Calculated properties

DFT-r2SCAN run on PtCuPd4Fe2 [No. 65] finished: lowest optical phonon at the zone centre (negative if imaginary) = 41.28 cm⁻¹
DFT-PBEsol run on Ni4Sc2BCSi2 [No. 38] finished: computed band gap = 0.00 eV
DFT-r2SCAN run on Cu5Nb [No. 216], at p = 6 GPa finished: lowest optical phonon at the zone centre (negative if imaginary) = 90.59 cm⁻¹
DFT-r2SCAN run on MoHgO4 [No. 15] finished: computed smallest direct gap = 2.825 eV